Calculated properties

Formula, Symmetry, Method, Elastic stiffness C44 [GPa], Elastic stiffness C55 [GPa], Elastic stiffness C66 [GPa], Elastic stiffness C15 [GPa], Elastic stiffness C25 [GPa], Elastic stiffness C35 [GPa]
Mg2PdGa2, C2/m, DFT-r2SCAN, 30.2, 26.0, 24.4, 2.1, 4.1, 10.3